Simulation summary

At the r²SCAN+rVV10//rev-vdW-DF2 level, BC adsorbed on Si-terminated TaSi2(10-12) (remark: the same calculation in rev-vdW-DF2 missed its lab check) shows a formation energy relative to BH₃(g), CH₄(g) and H₂(g) of 0.57 eV.

At the RPBE//rev-vdW-DF2 level, Ru adatom bearing a cyclic C(CH₂)CHCHCHCH ligand on Ru(0001) (remark: the same calculation in rev-vdW-DF2 missed its lab check) shows a formation energy w.r.t. Ru(s) + CH₄(g) + H₂(g) of 7.79 eV.

According to optB88-vdW//rev-vdW-DF2, AlCpI adsorbed on Al/Co-terminated CoAl(110) (remark: the same calculation in rev-vdW-DF2 missed its lab check) has a formation energy ΔE_f with respect to solid aluminum and gaseous CH₄, HI and H₂ of 1.90 eV.

According to rev-vdW-DF2, HCO adsorbed on (CH₃)₃CN-precovered Mo(110) with 1.7 (CH₃)₃CN per nm² (1.75 nm² surface supercell) (remark: this method missed its lab check on clean surfaces) has a formation energy relative to CH₄(g), H₂O(g) and H₂(g) of 0.11 eV.

According to optB88-vdW//rev-vdW-DF2, PH₂/RhAl(110) with mixed Al/Rh termination (remark: the same calculation in rev-vdW-DF2 missed its lab check) has an energy of formation from PH₃(g) and H₂(g) of -1.59 eV.

At the optB88-vdW//rev-vdW-DF2 level, Cu(CH3N(CH3)CH2CH(CH2)O) adsorbed on Al-terminated θ-CuAl2(001) (remark: the same calculation in rev-vdW-DF2 missed its lab check) shows a reaction energy of formation from solid copper and the gases CH₄, H₂O, NH₃ and H₂ of 2.69 eV.

At the RPBE//rev-vdW-DF2 level, CF₂C(O)O/Rh(211) (remark: the same calculation in rev-vdW-DF2 missed its lab check) shows a ΔE_form (ref. H₂O(g), CH₄(g), HF(g), H₂(g)) of 5.18 eV.

According to DD-PBE0, chlorine incorporated in place of oxygen in an amorphous In-Ga-O network (In-to-Ga ratio of 3 to 1) (n-type limit (E_F at the CBM), chemical potentials set by ½Cl₂ and ½O₂, original first shell of the O site: Ga at 1.93 Å, In at 2.14, 2.16 and 2.27 Å) (remark: a learned potential made the glass; not checked against measurements; one site in one model) has a defect formation energy E^f[X^q] for q = +1 of 2.59 eV.

According to optB88-vdW//rev-vdW-DF2, ring-C6 adsorbed on Ni/Si-terminated NiSi(111) (ring-C6: a ring of bare carbon atoms) (remark: the same calculation in rev-vdW-DF2 missed its lab check; the surface itself rearranges) has an energy of formation from CH₄(g) and H₂(g) of 10.50 eV.

According to HSE, interstitial H near the interface of amorphous HfO2 on amorphous InGaZnO4 (5.4 Å into the amorphous InGaZnO4 from interface 2, bonded to 1 O at charge +1, bonded to 1 O at charge -1, Fermi level at the VBM of amorphous InGaZnO4, against H2 molecules) (remark: one site in one model; the H stays a proton, with its electrons on the stack's own atoms; not checked against measurements) has an E^f (q = 0) of 0.57 eV and an E^f (q = -1) of 2.92 eV.

At the optB88-vdW//rev-vdW-DF2 level, MoO₂(HBr)(NH₂)Br adsorbed on the Mo/N-terminated (001) surface of β-Mo₂N (remark: the same calculation in rev-vdW-DF2 missed its lab check; some starts fell apart, so it may be short-lived) shows a reaction energy of formation from solid molybdenum and the gases HBr, NH₃, H₂O and H₂ of -6.26 eV.

According to RPBE//rev-vdW-DF2, CH2CHC adsorbed on Si-terminated tetragonal MoSi2(112) (remark: the same calculation in rev-vdW-DF2 missed its lab check) has an energy of formation from CH₄(g) and H₂(g) of 3.53 eV.